First-principles data

Crystal	Space group	System	Functional	ΔE_RPBE vs. competing-phase mixture [meV/atom]
magnesium silver antimonide (MgAgSb)	Cmcm	compare: mixture	RPBE against the same mixture	64
Pb(OH)4	Fdd2	compare: mixture	RPBE against the same mixture	65
Ni7In2Si8O26	P1	compare: mixture	RPBE against the same mixture	54
Li2Pd2Sn	R3m	compare: mixture	RPBE against the same mixture	15